Computed values

At the HSE06 hybrid DFT level, Pb3SeTe2 (Immm) shows a theoretical minimum direct energy gap of 0.952 eV.
At the HISS+SOC level, MgAs2 (Pna2_1) shows a theoretical minimum direct energy gap of 2.186 eV.
At the DFT-LDA level, SrPbTeO6 (P312) (+4.5% shear strain between [0001] and [11-20]) shows a theoretical minimum direct energy gap of 1.886 eV.
According to DD-r²SCANH, Li2TlSbBr6 (R-3) has a theoretical minimum direct energy gap of 4.059 eV.
At the r²SCAN0 level, SrBePH (P3m1) shows a theoretical minimum direct energy gap of 3.992 eV.
At the HSE06+D3(BJ) level, S (C222_1) shows a theoretical minimum direct energy gap of 2.906 eV.
According to GGA-PBEsol, RbAg2CuS2 (I4/mmm) (using the RbNa2CuS2 cell parameters) (remark: doubtful: the gap is so narrow that the bands may be crossed or inverted) has a theoretical minimum direct energy gap of 0.798 eV.
According to r2SCAN meta-GGA, SrCaAuSb (F-43m) (using the SrCaAuBi cell parameters) has a theoretical minimum direct energy gap of 0.797 eV.